Computed values

Within r2SCAN+SOC, a (100)-oriented Hg₂CdSSe₂ surface (No. 36) (thickness t = 12.8 Å) (remark: doubtful: it includes the strain energy of another functional's geometry) is found to have a surface energy of 0.16 J/m².
Within HSE06, a neutral Pᵢ center in InNaP (No. 12) (36-atom host supercell, chemical potentials taken from the elemental phases) (remark: doubtful: it includes the strain energy of another functional's geometry) is found to have a formation energy of 1.23 eV.
BiCuMg₁₄ (No. 187) was studied in PBEsol, where its density of states within about 0.4 eV of the Fermi level equals 0.400 states/eV per atom.
Within HSE06, a neutral Rhᵢ center in Al₅RhZr (No. 123) (28-atom host supercell, chemical potentials taken from the elemental phases) (remark: doubtful: it includes the strain energy of another functional's geometry) is found to have a formation energy of -1.76 eV.
Ni₁₂Co₃Fe (No. 123) was studied in PBEsol, where its density of states within about 0.4 eV of the Fermi level equals 1.264 states/eV per atom, its spin polarisation near the Fermi level equals -70.80 %, its shear modulus (Hill average) equals 111.7 GPa, its Young's modulus (Hill average) equals 288.5 GPa, its elastic constant C11 equals 321.6 GPa and its elastic constant C12 equals 183.4 GPa.
A Ti_Nb center (6-fold site) in Nb₃Si₂ (No. 127) (substituted fraction x = 1/18) was studied in r²SCAN, where its lattice constant a equals 6.727 Å, its lattice constant c equals 3.500 Å, its mean distance from the doped site to its 6 nearest neighbours equals 2.628 Å and its change in volume per atom equals -0.278 %.
A neutral Al-on-Mo antisite (next to 12 Al) in Mo2RuAl5 (P4/mmm) (32-atom cell, from the pure elements) was studied in HSE06 (remark: doubtful: it includes the strain energy of another functional's geometry), where its formation energy equals 0.99 eV.
Within HSE06, the (110) surface of V3W6Cr2 (C2/m) (8.5 Å film) is found to have a work function of 4.72 eV.